Formula & Space group & Case & Theory & Calculated band gap [eV] \\
\hline
Li$_2$TaNbO$_6$ & R3 & biaxial ε$_∥$ = +0.75%, (0001) plane & DFT (PBE) & 3.49 \\